DFT-PBEsol gives the (110) surface of SrYAgSSe2 (space group Cmcm) (3.9 Å film) a specific surface energy of 0.76 J/m^2.
rev-vdW-DF2 predicts that the ordered In0.75Ga0.25As (11-20) surface (space group P3m1, trigonal) (10.5 Å film) (remark: doubtful: it includes the strain energy of another functional's geometry) has a specific surface energy of 0.50 J/m^2.
DFT-HSE06 gives the B5As3Sb2 (100) surface (space group C2, monoclinic) (7.8 Å film) (remark: doubtful: it includes the strain energy of another functional's geometry) a specific surface energy of 1.72 J/m^2.
PET-OMat-S (machine-learned potential) gives the Pb4SnSe4Te (010) surface (space group Cm, monoclinic) (6.5 Å film) a specific surface energy of 0.39 J/m^2.
DFT-PBEsol predicts that the (001) surface of HfZr4C4N (space group I4/mmm) (11.6 Å film) has a specific surface energy of 1.92 J/m^2.
DFT-r2SCAN gives the Ta3W2Mo (010) surface (space group Cmmm, orthorhombic) (20.3 Å film) a specific surface energy of 2.98 J/m^2.
DFT-r2SCAN gives the La3Au2Si4 (110) surface (space group C2/m, monoclinic) (7.9 Å film) a specific surface energy of 1.12 J/m^2.
SG4 predicts that the Pd2Au8Ag (100) surface (space group C2/m, monoclinic) (14.0 Å film) (remark: doubtful: it includes the strain energy of another functional's geometry) has a specific surface energy of 1.58 J/m^2.
EAM (force field) gives the Pd3Au4 (010) surface (space group Immm, orthorhombic) (5.9 Å film) a specific surface energy of 1.27 J/m^2.
EAM (force field) gives the AgCu (100) surface (space group P4/nmm, tetragonal) (7.1 Å film) a specific surface energy of 1.18 J/m^2.
DFT-HSE06 predicts that the BaZn2AlGe (100) surface (space group I4mm, tetragonal) (11.1 Å film) (remark: doubtful: it includes the strain energy of another functional's geometry) has a specific surface energy of 0.79 J/m^2.
DFT-HSE06 gives the Cs2SnZn2Te4 (010) surface (space group C2/m, monoclinic) (9.0 Å film) a specific surface energy of 0.19 J/m^2.
DFT-HSE06 predicts that the NdTeCl (001) surface (space group P4/nmm, tetragonal) (8.0 Å film) (remark: doubtful: it includes the strain energy of another functional's geometry) has a specific surface energy of 0.39 J/m^2.
DFT-r2SCAN predicts that the Ca2Cu3Zn (10-10) surface (space group P63/mmc, hexagonal) (9.2 Å film) has a specific surface energy of 0.71 J/m^2.
PET-OMat-S (machine-learned potential) gives the Y3Sc2InN6 (100) surface (space group C2/m, monoclinic) (10.0 Å film) a specific surface energy of 2.18 J/m^2.
DFT-PBEsol predicts that the Na2TiTeO6 (11-20) surface (space group R-3, rhombohedral) (5.4 Å film) has a specific surface energy of 0.82 J/m^2.
DFT (LDA) gives the Mg4YAg (001) surface (space group Pmma, orthorhombic) (15.3 Å film) (remark: doubtful: it includes the strain energy of another functional's geometry) a specific surface energy of 1.16 J/m^2.
DFT-r2SCAN gives the (10-10) surface of MgTi2C (space group P63/mmc) (13.3 Å film) a specific surface energy of 2.17 J/m^2.
DFT-r2SCAN gives the (101) surface of WRh (space group P4/mmm) (6.7 Å film) a specific surface energy of 2.79 J/m^2.
PET-OMAD-S (machine-learned potential) gives the Cd2HgSe2Te (11-20) surface (space group P3m1, trigonal) (8.8 Å film) a specific surface energy of 0.24 J/m^2.
MACE-MPA-0 (machine-learned potential) predicts that the (010) surface of Y2Cr2C3 (space group C2/m) (8.4 Å film) has a specific surface energy of 1.97 J/m^2.
EAM (force field) predicts that the (110) surface of Fe5Pt3PdNi (space group P4mm) (7.5 Å film) has a specific surface energy of 2.31 J/m^2.
DFT-HSE06 predicts that the (100) surface of RuRhNi2 (space group I-4m2) (7.2 Å film) (remark: doubtful: it includes the strain energy of another functional's geometry) has a specific surface energy of 2.82 J/m^2.
DFT-PBEsol gives the YZrBi (100) surface (space group I4/mmm, tetragonal) (6.4 Å film) a specific surface energy of 1.36 J/m^2.
DFT-HSE06 predicts that the (110) surface of YIrGe (space group Pnma) (3.6 Å film) (remark: doubtful: it includes the strain energy of another functional's geometry) has a specific surface energy of 1.78 J/m^2.
revTPSS predicts that the KPbF2Br (110) surface (space group Cmcm, orthorhombic) (10.8 Å film) (remark: doubtful: it includes the strain energy of another functional's geometry) has a specific surface energy of 0.21 J/m^2.
MS0 gives the CaCuAl (100) surface (space group I4/mmm, tetragonal) (6.5 Å film) (remark: doubtful: it includes the strain energy of another functional's geometry) a specific surface energy of 0.93 J/m^2.
DFT-PBEsol gives the (110) surface of Hf2TaNi (space group P4/mmm) (8.8 Å film) a specific surface energy of 2.06 J/m^2.
DFT-PBEsol gives the MgBeSn2As4 (100) surface (space group I-4, tetragonal) (5.8 Å film) a specific surface energy of 0.72 J/m^2.
rev-vdW-DF2 predicts that the (100) surface of HfPdGa2 (space group Pnma) (9.8 Å film) (remark: doubtful: it includes the strain energy of another functional's geometry) has a specific surface energy of 1.90 J/m^2.
HSEsol gives the (100) surface of ZrNbSb (space group Pnma) (14.7 Å film) (remark: doubtful: it includes the strain energy of another functional's geometry) a specific surface energy of 2.43 J/m^2.
PET-OMAD-S (machine-learned potential) predicts that the ordered In0.6Al0.4As0.8Sb0.2 (010) surface (space group Imm2, orthorhombic) (6.4 Å film) has a specific surface energy of 0.61 J/m^2.